crystal	theory	remark	thermochemical threshold at 0 K [eV]
gas-phase dissociative ionization e⁻ + Al(NMe2)2 → Al(NMe2)⁺ + NMe2 + 2 e⁻	PBE0-D3(BJ)//ωB97X-D3(BJ)	not checked against measurements	9.67
the gas-phase dissociative electron attachment e⁻ + GaEt2Cl → GaEt2⁻ + Cl	r2SCAN-D4//ωB97X-D3(BJ)	not checked against measurements	3.73
gas-phase ion-pair formation e⁻ + SnCl3(StBu) → SnCl2(StBu)⁺ + Cl⁻ + e⁻	B2GP-PLYP-D3(BJ)//ωB97X-D3(BJ)	not checked against measurements	7.57
the gas-phase ion-pair formation e⁻ + HfHF3 → HfF3⁺ + H⁻ + e⁻	PBE0-D3(BJ)//ωB97X-D3(BJ)	not checked against measurements	10.73
gas-phase dissociative ionization e⁻ + SnMe3(NCO) → SnMe3 + NCO⁺ + 2 e⁻	PBE0-D3(BJ)//ωB97X-D3(BJ)	not checked against measurements	15.86
WCl$_5$⁺ formation from gas-phase WCl$_6$ (e⁻ + WCl$_6$ → WCl$_5$⁺ + Cl + 2e⁻)	r2SCAN-D4//ωB97X-D3(BJ)	not checked against measurements	10.79
electron-impact fragmentation of HfCl$_4$(OH$_2$) gas into the cation HfCl$_3$(OH$_2$)⁺ and the atomic anion Cl⁻	PBE0-D3(BJ)//ωB97X-D3(BJ)	not checked against measurements	7.64
the gas-phase ion-pair formation e⁻ + IrO2I → IrO2⁻ + I⁺ + e⁻	B2GP-PLYP-D3(BJ)//ωB97X-D3(BJ)	not checked against measurements; includes a large, rough spin-orbit shift	9.59
gas-phase dissociative electron attachment e⁻ + NbO(OMe) → Nb(OMe)⁻ + O	CCSD(T)//ωB97X-D3(BJ)	not checked against measurements; some of this molecule's thresholds have a large triples correction	6.84
dissociative attachment of a free electron to SiClI (gas phase, products SiI⁻ and Cl)	r2SCAN-D4//ωB97X-D3(BJ)	not checked against measurements	2.65
gas-phase dissociative ionization e⁻ + Ti(NH2)3(NMe2) → Ti(NH2)2(NMe2) + NH2⁺ + 2 e⁻	PBE0-D3(BJ)//ωB97X-D3(BJ)	not checked against measurements	14.66
gas-phase NH$_3$⁺ formation via e⁻ + AlH$_3$(NH$_3$) → AlH$_3$ + NH$_3$⁺ + 2e⁻	r2SCAN-D4//ωB97X-D3(BJ)	not checked against measurements	11.12
the gas-phase dissociative electron attachment e⁻ + RuF → Ru + F⁻	r2SCAN-D4//ωB97X-D3(BJ)	not checked against measurements; includes a large, rough spin-orbit shift; an atom's spin-orbit lowering may be too small	1.09
gas-phase dissociative ionization e⁻ + HfPh(OMe)3 → HfPh(OMe)2⁺ (rearranged) + OCH3 + 2 e⁻	ωB97M-V//ωB97X-D3(BJ)	not checked against measurements	10.96
reaction AlH$_2$(SiH$_3$)(g) + e⁻ → AlH$_2$⁺(g) + SiH$_3$(g) + 2e⁻	B2GP-PLYP-D3(BJ)//ωB97X-D3(BJ)	not checked against measurements	9.98
the gas-phase dissociative electron attachment e⁻ + GaMe(NH2)2 → Ga(NH2)2⁻ + CH3	r2SCAN-D4//ωB97X-D3(BJ)	not checked against measurements	1.73